Simulation summary

Calculations on Pt3Ni5 (P4/mmm) with WC yield a calculated E_g of 0.00 eV. With MACE-MPA-0 (machine-learned potential), we obtain for InB₄P₄Sb (#44) a Voigt–Reuss–Hill shear modulus of 34.68 GPa, a VRH-averaged elastic modulus E of 94.26 GPa, a Poisson's ratio from the Hill-averaged bulk and shear moduli of 0.359, a calculated Vickers hardness (empirical relation) of 5.236 GPa, a polycrystalline P-wave velocity of 6.004 km s⁻¹ and a speed of sound (shear waves, polycrystal) of 2.815 km s⁻¹. Calculations on In₄AuAgYb₂ (#38) (ε = +3% along [010], all other strain components zero) with DFT (LDA) (remark: 4f levels left out) yield a calculated E_g of 0.00 eV. With DFT-HSE06, we obtain for Hf₃SSe₂Te₃ (#156) (-0.8% biaxial strain parallel to (0001)) a DOS near E_F (about ±0.2 eV) of 0.131 states/eV per atom. Calculations on PbAg2GeO4 (I222) with DFT-r2SCAN yield a maximum distance from Ag to its first-shell neighbors of 2.369 Å. Calculations on PbRuO3 (P21/m) (at 6 GPa) with PBEsol+DMFT yield a largest paramagnetic-state d-shell local moment at long times of 0.067 μ_B and a largest instantaneous d-shell magnetic moment of 1.497 μ_B. Calculations on Ir₅Ta₄P₅ (#82) with DFT-HSE06 yield a V/N of 17.7 Å3/atom. Calculations on Ni₃Pt₄Cu (#139) with DFT-r2SCAN yield a theoretical density of 16.02 g/cm³, an average nearest-neighbour interatomic distance of 2.615 Å, a lattice parameter a of 3.850 Å, a lattice parameter c of 14.26 Å and an average Cu-site bond length (12 nearest neighbors) of 2.665 Å. Calculations on K6H4ClF (C2/m) with evGW0@r²SCAN yield a calculated minimum direct band gap of 6.799 eV. With HSE06+D3(BJ), we obtain for C₅H₁₀CdN₄O₄S₂ (#19) (at a pressure of 4 GPa) an effective mass of electrons of 2.81 m₀. Calculations on AlNiFe₂C (#123) with PBEsol+DMFT yield a calculated E_g of 0.00 eV. Calculations on NbTaO₅ (#8) with DFT-r2SCAN (remark: doubtful: it relaxed to a cell whose proportions differ from the given one's by over 8%) yield a V/N of 17.3 Å3/atom.